| formula | symmetry | system | functional | remark | result |
|---|---|---|---|---|---|
| reaction chd* → cyclo[CH2CHCHCHCHCH]* + H* on N/Ti-terminated TiN(100) | - | chd: 1,3-cyclohexadiene | RPBE//rev-vdW-DF2 | - | E$_a$,app (from the gas-phase reactant) 1.67 eV |
| gaseous CoH(CH3)(CO)2(NO) | - | - | ωB97X-D3(BJ) | spin-contaminated; a species has a lower, rearranged form | dipole moment μ 0.18 D |
| non-crystalline InGaZnO$_4$ carrying 6.9 OH per nm² of surface | - | surface Ga atom (bonded to 5 O; 4.4 Å below the adsorbate-free surface's top heavy atom) beside reacted SiMe3Cl (split into C3H9Si (on O) and Cl (on In)), coverage 0.86 per nm² | PBEsol ΔSCF on r2SCAN+rVV10 geometries | its lab check passed, but had no case like this; one small patch, and a learned potential made the glass; the surface is metastable, as it has a lower form; its calibration, in a metal, may not carry over; other products may be lower | binding energy E$_b$ of the gallium 2p3/2 level with respect to the vacuum level of the surface without adsorbates (calibrated to one measured line) 1121.80 eV |
| the reaction Co(acac)2(g) + 2 SiH4(g) → CoSi2(s) + CH3CHCHC(CH3)O(g) + CH3CCH(g) + HCHO(g) + CO(g) + 3 H2(g) + H2O(g) | - | acac: acetylacetonate | ωB97M(2) with measured sublimation enthalpies and rev-vdW-DF2's formation energy of the solid | the same calculation in ωB97M-V missed its lab check | ΔH_298K for the reaction 1.83 eV |
| the aqueous cleavage of the Si-O bond of Si(CH=CH2)(OH)2-OSiH3 (a cluster model of a low-k film or a silane's monolayer) by HF with H3O⁺ | - | 3 further explicit waters, etchant at 1 mol/L, its parts already together, associative path | ωB97M-V/C-PCM//B3LYP-D4 | this method missed its lab check; the change with temperature is unreliable | log10 of the per-bond transition state theory rate in s⁻¹ at 80 °C with 1 M preformed etchant complex -0.4 |
| gaseous n-C3F7I | - | name: heptafluoro-1-iodopropane | B2GP-PLYP-D3(BJ)//ωB97X-D3(BJ) | - | vertical IP 10.35 eV; adiabatic ionisation potential (AIP) 10.05 eV |
| the gas-phase dissociative ionization e⁻ + MoMeCl3 → MoMeCl2⁺ + Cl + 2 e⁻ | - | - | PBE0-D3(BJ)//ωB97X-D3(BJ) | not checked against measurements | thermochemical threshold at 0 K 12.12 eV |
| silicon | Fd$\bar{3}$m, cubic | in shear on (110) along [1-10], other stresses relaxed | DFT-r2SCAN | - | separation of the neighboring silicon atoms pulled apart most when sheared to 38.5% strain 2.391 Å; separation of the neighboring silicon atoms pulled apart most when sheared to 42% strain 2.395 Å |
| α-cristobalite SiO$_2$(101) surface with 4.9 single silanols/nm² | - | etch step (*O)3SiF + HCl(g) + NH3(g) → (*O)2SiClF + *OH + NH3(g) (HCl breaking the Si-O back bond, with NH3 as the proton's relay), 1.63 nm² cell | r2SCAN+rVV10 | the saddle covers only a later part of the step | Si-Cl distance at the transition state (a bond that the reaction forms) 2.12 Å; N-H distance at the transition state (a bond that the reaction forms) 1.02 Å; O-H distance at the transition state (a bond that the reaction forms) 1.05 Å; scissile Cl–H bond length in the transition structure 3.75 Å; scissile N–H bond length in the transition structure 1.59 Å; scissile Si–O bond length in the transition structure 2.29 Å |
| amorphous mixed oxide of indium, gallium and zinc in the atomic proportions 4:1:1 | - | O atom (bonded to 3 In; 3.35 Å from the defect) at an O vacancy (charge 0; the missing O was bonded to 3 In and 1 Zn; nearest metals In at 1.7 Å, In at 2.1 Å, Zn at 2.3 Å, In at 2.4 Å and Zn at 3.3 Å) | LAK on r2SCAN geometries | such values missed their lab check; a learned potential made the glass; it may ionize in a larger cell | nuclear quadrupole coupling constant C_Q of ¹⁷O 5.47 MHz |
| O-covered Ru(10$\bar{1}$0) at a coverage of 1.1 O atoms/nm², starting from the clean surface | - | reaction O(g) → O(surface), 0.92 nm² cell | rev-vdW-DF2//r2SCAN+rVV10 | r2SCAN+rVV10 missed its lab check; its electronic state is in doubt; r2SCAN+rVV10's magnetism here may be an artefact | cumulative average reaction energy up to this coverage, starting from zero -5.94 eV |
| stepwise complex formation reaction [AlF(H$_2$O)$_5$]²⁺ + F⁻ ⇌ [AlF$_2$(H$_2$O)$_4$]⁺ + H$_2$O in aqueous medium | - | - | PBE0-D3(BJ)/SMD//B3LYP-D4 with 12 explicit outer waters | the same calculation in ωB97M-V/SMD missed its lab check; the method's mean absolute error on like measurements is 2.2 log units | common logarithm of the equilibrium binding constant at 25 °C 5.2 |
| zircon-type hafnium silicate | - | B atom occupying a Si lattice site, in its lowest form at each charge | DFT-HSE06 | not checked against measurements | variation in defect formation energy with Fermi level at the top of the valence band, charge state -1, isotropic volume change of -1.5% -144 meV; variation in defect formation energy with Fermi level at the top of the valence band, charge state -1, isotropic volume change of +1.5% 131 meV; formation energy at -2% (001) biaxial strain relative to the unstrained crystal, charge state -1, Fermi level at the valence band maximum -210 meV; formation energy at +2% (001) biaxial strain relative to the unstrained crystal, charge state -1, Fermi level at the valence band maximum 111 meV; strain-induced shift in formation energy for the lowest-energy defect orientation, uniaxial stress along [100], -1% strain, q = -1, E$_F$ = E$_{VBM}$ -44 meV; strain-induced shift in formation energy for the lowest-energy defect orientation, uniaxial stress along [100], +1% strain, q = -1, E$_F$ = E$_{VBM}$ 33 meV |
| dissociative ionization of gas-phase YOCl by electron impact to give YO⁺ + Cl + 2e⁻ | - | - | PBE0-D3(BJ)//ωB97X-D3(BJ) | not checked against measurements | thermochemical threshold at 0 K 10.77 eV |
| thermal ALD of MoSi2 on Si-terminated tetragonal MoSi2(112) from Mo(N(CH3)2)4, then Si2Cl6, then H2 | - | doses: 10 Pa for 2 s then 100 Pa for 10 s then 100 Pa for 10 s, with 5 s purges | a mean-field microkinetic model on RPBE//rev-vdW-DF2 (worse than guessing on published processes) | this model missed its lab check; growth from the precursor alone may be false; the model has no sink for the precursor's carbon, so any that stays limits growth; no growth of MoSi2; that may be false, as this functional puts deposition too far uphill | net Mo gain per ALD cycle at a substrate temperature of 400 °C 0.00 atoms/nm²; net Si gain per ALD cycle at a substrate temperature of 400 °C 0.00 atoms/nm² |
| aqueous-phase B–O bond scission by HF$_2$⁻ in the borosilicate glass model cluster [B(OH)F$_2$-OSiH$_3$]⁻ | - | 3 further explicit waters, etchant at 1 mol/L, an alternative to the lowest path found, dissociative path | PBE0-D3(BJ)/SMD//B3LYP-D4 | this method missed its lab check; continuum solvation is poor at so high a charge | Gibbs free energy barrier at 25 °C (largest rise from the reactants or any preceding minimum) 91.9 kJ mol⁻¹ |